Simulation summary

r2SCAN molecular dynamics gives one impact of a neutral 25 eV Ar atom on silicon (100)-(2×1) with each dimer atom bonded to one chlorine, after 3.4 per nm² of the chlorine is replaced by fluorine (incident along the normal, on a line that passes 1.55 Å from F 1.5 Å above the top and 1.89 Å from Si at the top, slab at 0 K, depths below the host's highest atom, negative above it) (remark: one trajectory, not a mean) a kinetic energy of the slab (at 1.2 fs) of 0.00 eV, a kinetic energy of the slab (at 7.1 fs) of 0.00 eV, a kinetic energy of the slab (at 13 fs) of 0.01 eV, a kinetic energy of the slab (at 19 fs) of 0.20 eV, a kinetic energy of the slab (at 25.2 fs) of 1.63 eV and a kinetic energy of the slab (at 31.8 fs) of 3.63 eV.
r2SCAN molecular dynamics predicts that one impact of a neutral 25 eV Ar atom on α-quartz SiO<sub>2</sub>(0001) with 9.7 geminal silanols per nm² after substituting Cl for 9.7 OH per nm² (incident along the normal, aimed at a point 0.1 Å from the highest Si atom, on a line that passes 1.31 Å from Cl 1.5 Å above the top and 0.10 Å from Si at the top, slab at 0 K, depths below the host's highest atom, negative above it) (remark: one trajectory, not a mean) has a kinetic energy of the slab (at 36.6 fs) of 9.26 eV, a kinetic energy of the slab (at 50.6 fs) of 9.81 eV, a kinetic energy of the slab (at 65.7 fs) of 9.00 eV, a kinetic energy of the slab (at 83.2 fs) of 9.28 eV, a kinetic energy of the slab (at 101.2 fs) of 6.23 eV and a kinetic energy of the slab (at 143.2 fs) of 7.72 eV.